Computed values

Crystal, Space group, Case, Method, Result, experiment
intermetallic VWCr2, P-3m1, -, r2SCAN, density 10.11 g/cm^3; energy relative to competing phases 15 meV/atom; cohesive energy per atom 4.93 eV per atom; DOS(E_F) 0.39 per eV per atom, -
Y3BiO6, P21, -, r²SCAN+rVV10, density 6.23 g/cm^3; energy relative to competing phases 54 meV/atom; cohesive energy per atom 6.50 eV per atom, -
intermetallic Fe3GaAl2, C2/m, -, r2SCAN, density 6.30 g/cm^3; cohesive energy per atom 4.21 eV per atom; DOS(E_F) 0.21 per eV per atom, -
intermetallic Mn2CuBe7Al2, R-3m, -, r2SCAN, density 4.05 g/cm^3; energy relative to competing phases 14 meV/atom; cohesive energy per atom 3.86 eV per atom; DOS(E_F) 0.30 per eV per atom, -
intermetallic TcCo2Zn, I4/mmm, -, PBEsol, density 10.05 g/cm^3; energy relative to competing phases 165 meV/atom; DOS(E_F) 1.33 per eV per atom, -
intermetallic Zr8Cu15, P21, NM calculation, r2SCAN, density 7.82 g/cm^3; cohesive energy per atom 4.62 eV per atom; DOS(E_F) 0.627 per eV per atom, -
Mn3AlAs3, C2221, -, r²SCAN+rVV10, density 4.72 g/cm^3; energy relative to competing phases 121 meV/atom; cohesive energy per atom 3.68 eV per atom, -
strontium phosphide (Sr3P2), Pnma, NM calculation, r2SCAN, density 3.57 g/cm^3; cohesive energy per atom 3.70 eV per atom, Sr3P2 (phase not stated): density 2.68 g/cm³
yttrium bismuth oxide (YBiO), P4/nmm, -, r²SCAN+rVV10, density 8.15 g/cm^3; energy relative to competing phases 108 meV/atom; cohesive energy per atom 5.63 eV per atom; DOS(E_F) 0.16 per eV per atom, -
ruthenium niobium oxide (RuNb2O6), I4/mmm, -, r2SCAN, density 7.09 g/cm^3; energy relative to competing phases 354 meV/atom; cohesive energy per atom 6.11 eV per atom; DOS(E_F) 0.25 per eV per atom, -
GeW2O7, P1, -, r²SCAN+U+rVV10, density 8.48 g/cm^3; energy relative to competing phases 94 meV/atom, -
zinc manganese chromium telluride (ZnMnCrTe3), R3m, -, r²SCAN+rVV10, density 6.09 g/cm^3; energy relative to competing phases 126 meV/atom; cohesive energy per atom 3.11 eV per atom; DOS(E_F) 0.41 per eV per atom, -
intermetallic CaRu2, Fd-3m, -, r2SCAN, density 7.49 g/cm^3; cohesive energy per atom 4.79 eV per atom; DOS(E_F) 0.864 per eV per atom, -
Cu3AsTe4, I-42m, -, r²SCAN+rVV10, density 6.18 g/cm^3; energy relative to competing phases 13 meV/atom; cohesive energy per atom 3.22 eV per atom; DOS(E_F) 0.28 per eV per atom, -
copper niobium oxide (Cu5NbO4), P4/n, -, r2SCAN, density 6.10 g/cm^3; energy relative to competing phases 306 meV/atom; cohesive energy per atom 4.66 eV per atom; DOS(E_F) 0.06 per eV per atom, -
SbSe3, R-3, -, r²SCAN+rVV10, density 5.18 g/cm^3; energy relative to competing phases 137 meV/atom; cohesive energy per atom 2.77 eV per atom, -